Simulation summary

When PbGeSSe in Pmc21 (-1.5% biaxial strain in the (010) plane) is calculated with LAK (remark: doubtful: it relaxed to a cell whose proportions differ from the given one's by over 8%), the strain energy Es is 1.759 meV atom⁻¹ and the half-trace of the in-plane stress tensor (compression negative) is -0.666 GPa.
We ran DFT (PBEsol) on trigonal barium mercury phosphide (BaHg2P2) in No. 164 and found that its theoretical band gap is 0.0 eV.
When cubic elpasolite F6KRb2V (uniaxially strained by -3.6% along [111]) is calculated with LAK, the D(E) averaged from about 0.2 eV below to about 0.2 eV above EF is 0.558 states/eV per atom, the spin polarisation near the Fermi level is 100 % and the largest local spin magnetic moment μ_spin is 1.864 Bohr magnetons.
When tetragonal barium strontium titanium oxide (BaSrTi2O6) in No. 107 (biaxially strained by +2% in the (100) plane) is calculated with DFT (PBEsol), the lattice parameter c is 8.124 angstrom, the crystallographic density Dx is 5.452 g/cm^3, the mean nearest-neighbour (NN) spacing is 2.074 angstrom, the shortest Ti–neighbor distance in the first coordination shell is 1.837 angstrom, the longest Ti bond length in the first coordination shell is 2.226 angstrom and the strain perpendicular to the (100) plane is -1.070 %.